Q: What does HSE06 give for a Mn interstitial defect (Mn_i) in wurtzite aluminium nitride (charge state +1)?
A: The shortest Mn–N distance around Mn (×3) is 2.11 Å, the Mn–N stretching force constant for the 3 nearest N neighbors is 8.4 eV/Å², the shortest Mn–Al distance around Mn (×3) is 2.17 Å, the Mn–Al stretching force constant for the 3 nearest Al neighbors is 11.6 eV/Å², the distance from Mn to each of its 4th through 6th closest N neighbors is 2.22 Å and the Mn–N stretching force constant for the 4th to 6th nearest N atoms is 4.0 eV/Å².